Calculated properties

At the DD-PBE0 on HSE06 geometries level, Lu on Hf's site next to Sn on Hf's site in monoclinic HfO2 in P21/c (charge 0, spin 1/2, about C1 symmetry, nucleus: Lu with 7 O at 2.13 to 2.39 Å, part of the defect, 4.5 Å from the atom with the most spin) (remark: the isotropic part lacks core polarization) shows a Fermi contact hyperfine coupling of ¹⁷⁵Lu of 47.6 MHz and an anisotropic ¹⁷⁵Lu hyperfine constant b (A∥ = a + 2b) of 14.1 MHz.